Simulation summary

Compound & Case & Method & Remark & Core-level Ru 3d5/2 binding energy (from the Fermi level, calibrated to one measured line) [eV] & Core-level Ru 3d5/2 binding-energy shift (relative to the substrate's own line) [eV] \\
\hline
Ru(0001), with a quarter layer of O in hcp hollows (2×2) & surface Ru atom (bonded to 9 Ru, and to C of the adsorbate; 1.1 Å below the adsorbate-free surface's top heavy atom) beside reacted COS (split into CO (on Ru) and S (on Ru)), coverage 0.99 per nm² & RPBE ΔSCF on r2SCAN+rVV10 geometries & its lab check passed, but had no case like this; other products may be lower & 279.76 & -0.23 \\